{"formula": "LaNi2GaP", "sg": "P4/nmm", "xc": "r²SCAN", "width of hyperbolic range [eV]": 0.00, "mean interband ε2 from 800 to 2500 nm": 26}
{"formula": "orthorhombic WNb2", "sg": "Fmmm", "xc": "r²SCAN", "width of hyperbolic range [eV]": 0.00, "mean interband ε2 from 800 to 2500 nm": 29}
{"formula": "orthorhombic SnIn3Ag", "sg": "Fmmm", "xc": "r²SCAN", "width of hyperbolic range [eV]": 0.00, "mean interband ε2 from 800 to 2500 nm": 89}
{"formula": "tetragonal In2Zn2Ag", "sg": "P4/mbm", "xc": "r²SCAN", "width of hyperbolic range [eV]": 0.00, "mean interband ε2 from 800 to 2500 nm": 60}
{"formula": "orthorhombic Pd5RhSc6", "sg": "Cmmm", "xc": "r²SCAN", "width of hyperbolic range [eV]": 0.00, "mean interband ε2 from 800 to 2500 nm": 13}
{"formula": "ScPd4Al3", "sg": "R-3m", "xc": "r²SCAN", "width of hyperbolic range [eV]": 0.00, "mean interband ε2 from 800 to 2500 nm": 19}
{"formula": "orthorhombic BiRh5Mg6", "sg": "Immm", "xc": "r²SCAN", "width of hyperbolic range [eV]": 0.00, "mean interband ε2 from 800 to 2500 nm": 44}
{"formula": "tetragonal AlIn4Ag3Ba2", "sg": "P-4m2", "xc": "r²SCAN", "width of hyperbolic range [eV]": 0.00, "mean interband ε2 from 800 to 2500 nm": 33}
{"formula": "orthorhombic Ni4Ca3As4", "sg": "Immm", "xc": "r²SCAN", "width of hyperbolic range [eV]": 0.00, "mean interband ε2 from 800 to 2500 nm": 20}
{"formula": "rhombohedral Sc8AsSe4S3", "sg": "R-3m", "xc": "r²SCAN", "width of hyperbolic range [eV]": 0.25, "mean interband ε2 from 800 to 2500 nm": 15}
{"formula": "rhombohedral In2Ag4Ca", "sg": "R-3m", "xc": "r²SCAN", "width of hyperbolic range [eV]": 0.00, "mean interband ε2 from 800 to 2500 nm": 45}
{"formula": "tetragonal InZr8", "sg": "I4/mmm", "xc": "r²SCAN", "width of hyperbolic range [eV]": 0.00, "mean interband ε2 from 800 to 2500 nm": 58}
{"formula": "trigonal Ni2BiTe3", "sg": "P-3m1", "xc": "r2SCAN+rVV10", "width of hyperbolic range [eV]": 0.00, "mean interband ε2 from 800 to 2500 nm": 43}
{"formula": "tetragonal Sr4As2N", "sg": "I4/mmm", "xc": "r2SCAN+rVV10", "width of hyperbolic range [eV]": 0.00, "mean interband ε2 from 800 to 2500 nm": 5.0}
{"formula": "TaNb5", "sg": "Cmmm", "xc": "r²SCAN", "width of hyperbolic range [eV]": 0.00, "mean interband ε2 from 800 to 2500 nm": 9.7}
{"formula": "tetragonal BiSm2O2", "sg": "I4/mmm", "xc": "r²SCAN", "width of hyperbolic range [eV]": 1.86, "mean interband ε2 from 800 to 2500 nm": 1.3}
{"formula": "rhombohedral La8P3NSe4", "sg": "R-3m", "xc": "r2SCAN+rVV10", "width of hyperbolic range [eV]": 0.00, "mean interband ε2 from 800 to 2500 nm": 7.4}
{"formula": "tetragonal ZnPd2Nb", "sg": "P4/mmm", "xc": "r²SCAN", "width of hyperbolic range [eV]": 0.00, "mean interband ε2 from 800 to 2500 nm": 37}
{"formula": "orthorhombic Al7Ga2Y3", "sg": "Cmmm", "xc": "r²SCAN", "width of hyperbolic range [eV]": 0.00, "mean interband ε2 from 800 to 2500 nm": 45}
{"formula": "trigonal Zn2Pt3Sc", "sg": "P-3m1", "xc": "r²SCAN", "width of hyperbolic range [eV]": 0.00, "mean interband ε2 from 800 to 2500 nm": 29}
{"formula": "tetragonal AlNi4Zr5", "sg": "P4/m", "xc": "r²SCAN", "width of hyperbolic range [eV]": 0.00, "mean interband ε2 from 800 to 2500 nm": 50}
{"formula": "BiSn2Te3", "sg": "Immm", "xc": "r2SCAN+rVV10", "width of hyperbolic range [eV]": 0.00, "mean interband ε2 from 800 to 2500 nm": 48}
{"formula": "orthorhombic BiAu2Ca", "sg": "Amm2", "xc": "r²SCAN", "width of hyperbolic range [eV]": 0.00, "mean interband ε2 from 800 to 2500 nm": 37}
{"formula": "monoclinic Au2Ag2Mg3", "sg": "C2/m", "xc": "r²SCAN", "width of hyperbolic range [eV]": 0.00, "mean interband ε2 from 800 to 2500 nm": 29}
{"formula": "monoclinic hexavanadium tridecaoxide", "sg": "C2/m", "xc": "r2SCAN+U", "width of hyperbolic range [eV]": 0.41, "mean interband ε2 from 800 to 2500 nm": 3.9}
{"formula": "orthorhombic ZnCo2Mn", "sg": "Imm2", "xc": "r²SCAN", "width of hyperbolic range [eV]": 0.00, "mean interband ε2 from 800 to 2500 nm": 21}
{"formula": "orthorhombic Au5Mg6As", "sg": "Immm", "xc": "r²SCAN", "width of hyperbolic range [eV]": 0.00, "mean interband ε2 from 800 to 2500 nm": 68}
{"formula": "MgPd2Si2", "sg": "Fmmm", "xc": "r²SCAN", "width of hyperbolic range [eV]": 0.00, "mean interband ε2 from 800 to 2500 nm": 31}
{"formula": "tetragonal GaHfSc2", "sg": "P4/mmm", "xc": "r²SCAN", "width of hyperbolic range [eV]": 0.00, "mean interband ε2 from 800 to 2500 nm": 33}
{"formula": "hexagonal Y2LaSi6", "sg": "P6/mmm", "xc": "r²SCAN", "width of hyperbolic range [eV]": 0.00, "mean interband ε2 from 800 to 2500 nm": 44}
{"formula": "Ga5Al2", "sg": "C2/c", "xc": "r²SCAN", "width of hyperbolic range [eV]": 0.00, "mean interband ε2 from 800 to 2500 nm": 71}
{"formula": "tetragonal SnZn3Au4Ca2", "sg": "P-4m2", "xc": "r²SCAN", "width of hyperbolic range [eV]": 0.00, "mean interband ε2 from 800 to 2500 nm": 51}